Calculated properties

Mg4HfIn5 (P4/mmm) / DFT-r2SCAN / ħω_p 5.87 eV / √⟨v_F²⟩ 8.25 ×10⁵ m/s / ρ$_0$ × λ 12.8 ×10⁻¹⁶ Ω m² / ω$_p$,min 4.65 eV / maximum plasma frequency 6.40 eV / electrical resistivity times electron mean free path (ρ·λ) for transport along the best axis 11.2 ×10⁻¹⁶ Ω m²
Sc$_3$OsC$_4$ (C2/m) / DFT-r2SCAN / ⟨ε$_2$^inter⟩ (800–2500 nm) 12
Li$_2$SbSe$_3$ (C2/m) / DFT-r2SCAN / position of the reflectivity dip 540 nm / reflectivity at the dip 23 %
SrPd2Sn2 (I4/mmm) / DFT-r2SCAN / reflectivity (450 nm) 36 % / reflectivity (550 nm) 45 % / reflectivity (633 nm) 58 % / reflectivity (650 nm) 60 %
osmium tetroxide (I-42m) / r2SCAN+rVV10 / spin-orbit-corrected cohesive energy E$_{coh}$ 4.95 eV atom⁻¹
RbH2PO3 (P21/c) / DFT-HSE06 / calculated E$_g$ 8.10 eV
Sr$_4$PtCu$_3$ (Pmm2) / DFT-r2SCAN / width of the photon-energy range with hyperbolic dispersion 0.00 eV / ⟨ε$_2$^inter⟩ (800–2500 nm) 20
C$_{36}$H$_{24}$Cl$_4$N$_2$O$_8$ (P-1) / r2SCAN+rVV10 / energy above the convex hull 258 meV/atom / cohesive energy (E$_{coh}$) 5.25 eV atom⁻¹ / mass per unit volume 1.63 g/cm3
Sr$_2$Ag$_4$BiSb$_3$ (P-4m2), Mössbauer signal from 121Sb nuclei / r2SCAN+rVV10 / average isomer shift relative to InSb 0.33 mm/s
CrMnAl$_2$ (P4mm) / DFT-r2SCAN / ⟨ε$_2$^inter⟩ (800–2500 nm) 26
Rb$_3$NaTi$_2$Cl$_9$ (Cm) / r2SCAN+U+rVV10 / energy above the convex hull 10 meV/atom / mass per unit volume 2.93 g/cm3
Rh$_9$Ir$_2$Cu (P4/mmm) / DFT-r2SCAN / average partial charge on rhodium by Bader partitioning 0.01 e / average partial charge on iridium by Bader partitioning -0.14 e / average partial charge on copper by Bader partitioning 0.23 e
CuCrTaS$_4$ (Imma) / DFT-r2SCAN / resistivity–mean free path product along the worst axis 48.2 ×10⁻¹⁶ Ω m²
Ta$_4$Pd$_3$S$_{16}$ (C2/m) / r2SCAN+rVV10 / ⟨V$_{Bader}$⟩(Pd) 14.0 Å³ / ⟨V$_{Bader}$⟩(Ta) 11.5 Å³ / ⟨V$_{Bader}$⟩(S) 22.5 Å³
Ca$_3$AgGa$_2$ (P4/mmm) / DFT-r2SCAN / bulk modulus K 42 GPa
Nb$_3$VMo (C2/m) / DFT-r2SCAN / 46 component of the elastic stiffness tensor in Voigt notation -24.1 GPa
CrMnFeSi (F-43m) / DFT-r2SCAN / position of the reflectivity dip 510 nm / reflectivity at the dip 56 %
Pd6Au5Sn (Immm) / DFT-r2SCAN / Pd 4d PDOS at E$_F$ (states/eV/Pd atom) 0.20 / Au 5d PDOS at E$_F$ (states/eV/Au atom) 0.094 / Sn 5s PDOS at E$_F$ (states/eV/Sn atom) 0.084 / Sn 5p PDOS at E$_F$ (states/eV/Sn atom) 0.30
NaPbCl3 (Cmcm) / r2SCAN+rVV10 / electron effective mass m* 0.58 m₀
CsTl2UBr6 (P21/c) / r2SCAN+U / calculated min. direct gap 2.24 eV / calculated E$_g$^SOC 1.61 eV
CsTlPuTe$_3$ (P2$_1$/m) / r2SCAN+rVV10 / Cs 5p PDOS per atom integrated over occupied states 6.0 / barycentre of the filled part of the Cs 5p band referenced to the Fermi energy -8.82 eV / Tl 6s PDOS per atom integrated over occupied states 1.6 / barycentre of the filled part of the Tl 6s band referenced to the Fermi energy -5.36 eV / Tl 6p PDOS per atom integrated over occupied states 1.5 / Pu 6d PDOS per atom integrated over occupied states 2.3
Mg5Pt (P-62m) / DFT-r2SCAN / ⟨V$_{Bader}$⟩(Mg) 8.1 Å³ / ⟨V$_{Bader}$⟩(Pt) 54.0 Å³
Cu$_2$ZnIn (P4/mmm) / DFT-r2SCAN / volume 14.5 Å^3/atom
LaAuGa (Pnma) / DFT-r2SCAN / La 5d PDOS at E$_F$ (states/eV/La atom) 0.94 / La 4f PDOS at E$_F$ (states/eV/La atom) 0.14 / Au 5d PDOS at E$_F$ (states/eV/Au atom) 0.14 / Ga 4s PDOS at E$_F$ (states/eV/Ga atom) 0.029 / Ga 4p PDOS at E$_F$ (states/eV/Ga atom) 1.06